First-principles data

At the LDA level, a 2D slab of CdH2O2 (space group No. 164) (layer number N = 1) shows an electron affinity of 2.39 eV.
According to r2SCAN+D3(BJ), a (100)-oriented surface of In2GaP2As (space group No. 44) (8.2 Å thick film) has an electron affinity of 3.90 eV.
According to LDA, a 2D slab of scandium trichloride (space group No. 148) (layer count 2) has an electron affinity of 4.62 eV.
At the PBE level, a (11-20)-oriented surface of calcium zirconium trioxide (space group No. 156) (3.5 Å thick film) shows an electron affinity of 1.44 eV.